Task: estimate the PBEsol result for ordered Si0.5Sn0.5 (space group Fmmm) (biaxially strained by -2.4% in the (010) plane).
Answer: E(ε) − E(0) 11.39 meV per atom and average in-plane stress (tensile positive) -2.668 GPa

Task: estimate the CHGNet 0.3.0 (machine-learned potential) result for Ba2SnTiO6 (space group P4/mmm) (biaxially strained by +0.5% in the (110) plane).
Answer: E(ε) − E(0) 0.595 meV per atom and average in-plane stress (tensile positive) 1.334 GPa

Q: What does SevenNet-0 (machine-learned potential) give for WS3 (space group Pm-3m) (+4.5% biaxial strain in (001), no Poisson relaxation)?
A: The E(ε) − E(0) is 71.30 meV per atom and the average in-plane stress (tensile positive) is 7.943 GPa.

Q: What does PET-MAD-S 1.6+D3(BJ) (machine-learned potential) give for Bi2TeSe (space group P3m1) (-4.5% uniaxial strain along [1-100])?
A: The E(ε) − E(0) is 8.630 meV per atom and the uniaxial normal stress (compression negative) is -1.847 GPa.

Q: What does EAM (force field) give for L10 NiFe (space group P4/mmm) (biaxially strained by +3% in the (100) plane)?
A: The E(ε) − E(0) is 17.01 meV per atom and the average in-plane stress (tensile positive) is 7.536 GPa.

Q: What does PBEsol give for GeSc2Se2Te2 (space group I-4m2) (biaxially strained by -0.8% in the (001) plane)?
A: The E(ε) − E(0) is 2.005 meV per atom and the average in-plane stress (tensile positive) is -1.390 GPa.

Q: What does PBEsol give for Sn2Ge5Si5 (space group P1) (+2.25% shear strain between [010] and [001]) (remark: doubtful: it relaxed to a cell whose proportions differ from the given one's by over 8%)?
A: The E(ε) − E(0) is 1.260 meV per atom and the τ_shear is 0.765 GPa.

Task: estimate the LDA result for Ga2SbAs (space group P-4m2) (+3% biaxial strain in the (100) plane).
Answer: E(ε) − E(0) 17.17 meV per atom and average in-plane stress (tensile positive) 3.676 GPa

Q: What does PBEsol give for TaNbV2N4 (space group Pmm2) (biaxially strained by +1% in the (001) plane)?
A: The E(ε) − E(0) is 4.452 meV per atom and the average in-plane stress (tensile positive) is 7.681 GPa.

Task: estimate the LDA result for Ta3WS8 (space group Imm2) (+2.4% biaxial strain in (010), no Poisson relaxation).
Answer: E(ε) − E(0) 18.21 meV per atom and average in-plane stress (tensile positive) 6.588 GPa

Task: estimate the PET-OMat-S+D3(BJ) (machine-learned potential) result for Bi2Te2Se (space group R-3m) (biaxially strained by -1% in the (0001) plane).
Answer: E(ε) − E(0) 1.064 meV per atom and average in-plane stress (tensile positive) -0.493 GPa

Task: estimate the MACE-MPA-0 (machine-learned potential) result for double perovskite MgLa2ZrO6 (uniaxial [100] strain of +1.5%, laterally clamped).
Answer: E(ε) − E(0) 2.349 meV per atom and uniaxial normal stress (compression negative) 3.655 GPa

Q: What does SevenNet-l3i5 (machine-learned potential) give for RuNiAl2 (space group P4mm) (uniaxial [001] strain of +1.5%, laterally clamped)?
A: The E(ε) − E(0) is 2.092 meV per atom and the uniaxial normal stress (compression negative) is 3.366 GPa.

Q: What does rigid-ion Morse (force field) give for anatase-type ZrO2 (uniaxial [001] strain of -2.25%, laterally clamped)?
A: The E(ε) − E(0) is 5.169 meV per atom and the uniaxial normal stress (compression negative) is -5.194 GPa.

Q: What does PET-OMat-S (machine-learned potential) give for FeB-type TiSi (space group Pnma) (-3.6% uniaxial strain along [100])?
A: The E(ε) − E(0) is 9.962 meV per atom and the uniaxial normal stress (compression negative) is -5.843 GPa.

Q: What does PBEsol+D3 give for Cu3In2AlO6 (space group C2/m) (uniaxially strained by +1.5% along [001])?
A: The E(ε) − E(0) is 0.559 meV per atom and the uniaxial normal stress (compression negative) is 0.903 GPa.